KCN6O2 (P-1) by DFT-r2SCAN (remark: doubtful) -> direction-averaged hole mass m$_{h}$ (harmonic mean) 2.823 m_e
SrPt$_{6}$Ga$_{4}$ (No. 187), neutral Ga vacancy defect (9-fold site), 33 atoms per supercell, pure elements as reference by optPBE-vdW (remark: doubtful: it includes the strain energy of another functional's geometry) -> formation energy E$_{f}$ 1.10 eV
antimony phosphide (No. 2), neutral Sb vacancy defect, P-rich case, periodic cell with 36 atoms by PET-OMat-S (machine-learned potential) (remark: doubtful: it includes the strain energy of another functional's geometry) -> formation energy E$_{f}$ 0.62 eV
MoGaO3 (C2/c), (110) surface, 13.4 Å film by PBEsol+DMFT (remark: not the ground state) -> largest long-lived d-shell local moment in the paramagnetic state 2.775 Bohr magnetons, maximum instantaneous local moment of a d shell 2.935 Bohr magnetons
stannite-type CCdTS, Ti-for-Cd substitution, 1 out of 4 by DFT-r2SCAN -> a 5.596 angstrom, c 10.79 angstrom, average nearest-neighbor distance at the 4-coordinate dopant site 2.314 angstrom, atomic volume change ΔΩ/Ω$_{0}$ -0.379 %
PtNi$_{8}$ (No. 139), (110)-oriented surface, 10.6 Å thick film by PBEsol+DMFT -> theoretical energy band gap 0.00 eV
iron diantimonide (No. 58), (010)-oriented surface, 6.4 Å thick film by DFT-PBEsol -> mean nearest-neighbour (NN) spacing 2.463 angstrom, geometric slab thickness excluding atomic radii 5.186 angstrom, smallest interatomic separation 2.435 angstrom
Nb$_{2}$ZnAl$_{3}$ (No. 194), Ni-for-Zn substitution, 1 out of 6 by WC (remark: doubtful: it includes the strain energy of another functional's geometry) -> substitution energy -1.49 eV
TiPd7Cu4 (P-3m1), (10-10) surface, 3.7 Å film by EAM (force field) -> E$_{surf}$ 1.79 J/m2
Be3CdZn3S7 (R3m), neutral Zn-on-Be antisite (site 1 of 3), 42-atom cell by PBEsol0 -> theoretical largest energy gap near the Fermi level 3.584 eV, theoretical energy gap between occupied and unoccupied states 3.584 eV
WCuAl (No. 151) by DFT-PBEsol (remark: without LO-TO splitting) -> highest optical phonon frequency at Γ 363 1/cm
HfSn$_{2}$GeO$_{8}$ (No. 71) by DSH -> theoretical largest energy gap near the Fermi level 4.344 eV, theoretical energy gap between occupied and unoccupied states 4.344 eV
Ti$_{3}$AlB$_{4}$ (No. 47) by DFT-r2SCAN -> electronic density of states near the Fermi level (within about 0.4 eV) 0.418 states/eV per atom
LaNiAuSn$_{2}$ (No. 67) by DFT-r2SCAN -> a 6.471 angstrom, lattice parameter b 6.488 angstrom, c 10.46 angstrom
RuO2 (Pa-3), Se substituting for Ru, 25% Se by DFT (LDA) -> electronic density of states near the Fermi level (within about 0.4 eV) 0.607 states/eV per atom
Ba2Pt6AlP (R-3m), (11-20) surface, 6.5 Å film by DFT-PBEsol -> electronic density of states near the Fermi level (within about 0.2 eV) 0.596 states/eV per atom